DFT results

Calculations on gas-phase WF5⁺ production via e⁻ + W(CF3)F5 → WF5⁺ + CF3 + 2e⁻ with r²SCAN-D4//ωB97X-D3(BJ) (remark: not checked against measurements) yield a 0 K thermochemical threshold energy of 10.67 eV. With PBE0-D3(BJ)//ωB97X-D3(BJ), we obtain for dissociative ionization of gas-phase SiCl(OH)2 by electron impact to give Si(OH)2⁺ + Cl + 2e⁻ (remark: not checked against measurements) a 0 K thermochemical threshold energy of 11.83 eV. Calculations on the gas-phase dissociative electron attachment e⁻ + Ru(allyl)Cl(CO)3 → Ru(allyl)Cl(CO)2⁻ + CO with ωB97M-V//ωB97X-D3(BJ) (remark: not checked against measurements) yield a 0 K thermochemical threshold energy of -0.50 eV. Calculations on the gas-phase ion-pair formation e⁻ + W(SiMe3)F5 → WF5⁻ + SiMe3⁺ + e⁻ with B2GP-PLYP-D3(BJ)//ωB97X-D3(BJ) (remark: not checked against measurements) yield a 0 K thermochemical threshold energy of 5.95 eV. With r²SCAN-D4//ωB97X-D3(BJ), we obtain for the gas-phase dissociative ionization e⁻ + Si(nPr)Cl → Si(nPr)⁺ + Cl + 2 e⁻ (remark: not checked against measurements) a 0 K thermochemical threshold energy of 11.20 eV. With PBE0-D3(BJ)//ωB97X-D3(BJ), we obtain for the gas-phase dissociative electron attachment e⁻ + TaCl3(NEtMe) → TaCl3 + NEtMe⁻ (remark: not checked against measurements; a ground state's spin is unsure) a 0 K thermochemical threshold energy of 3.33 eV. With CCSD(T)//ωB97X-D3(BJ), we obtain for O⁻ production by DEA to gas-phase CrOF with CrF as the neutral fragment (remark: not checked against measurements; some of this molecule's thresholds have a large triples correction) a 0 K thermochemical threshold energy of 3.98 eV. With r²SCAN-D4//ωB97X-D3(BJ), we obtain for the gas-phase dissociative ionization e⁻ + ZnMe(NSi2H6) → ZnMe + NSi2H6⁺ (rearranged) + 2 e⁻ (remark: not checked against measurements) a 0 K thermochemical threshold energy of 9.89 eV. Calculations on the gas-phase dissociative electron attachment e⁻ + PhNO2 → Ph⁻ + NO2 (parent molecule: nitrobenzene) with ωB97M-V//ωB97X-D3(BJ) (remark: not checked against measurements) yield a 0 K thermochemical threshold energy of 2.04 eV. With B2GP-PLYP-D3(BJ)//ωB97X-D3(BJ), we obtain for the gas-phase dissociative electron attachment e⁻ + SiMe(OEt)2 → SiMe(OEt) + OEt⁻ (remark: not checked against measurements) a 0 K thermochemical threshold energy of 1.77 eV. Calculations on the gas-phase electron-impact dissociative ionization InHCl2 + e⁻ → Cl⁺ + InHCl + 2e⁻ with ωB97M-V//ωB97X-D3(BJ) (remark: not checked against measurements) yield a 0 K thermochemical threshold energy of 16.94 eV. With PBE0-D3(BJ)//ωB97X-D3(BJ), we obtain for the gas-phase dissociative ionization e⁻ + Zn(MeCp)2 → Zn(MeCp) + MeCp⁺ + 2 e⁻ (remark: not checked against measurements; a ground state's spin is unsure) a 0 K thermochemical threshold energy of 10.33 eV. Calculations on dissociative ionization of gas-phase GeFCl by electron impact to give GeF⁺ + Cl + 2e⁻ with B2GP-PLYP-D3(BJ)//ωB97X-D3(BJ) (remark: not checked against measurements) yield a 0 K thermochemical threshold energy of 11.66 eV. Calculations on ion-pair production in the gas phase (e + TaO(NH2)2 → Ta(NH2)2⁺ + O⁻ + e) with CCSD(T)//ωB97X-D3(BJ) (remark: not checked against measurements; a ground state's spin is unsure) yield a 0 K thermochemical threshold energy of 13.38 eV. With B2GP-PLYP-D3(BJ)//ωB97X-D3(BJ), we obtain for the process e⁻ + Rh(OH)2 → Rh(OH) + OH⁻ (dissociative attachment, gas phase) (remark: not checked against measurements) a 0 K thermochemical threshold energy of 1.56 eV. Calculations on the gas-phase dissociative electron attachment e⁻ + GaMe2(OAc) → GaMe2 + OAc⁻ with ωB97M-V//ωB97X-D3(BJ) (remark: not checked against measurements) yield a 0 K thermochemical threshold energy of 1.84 eV.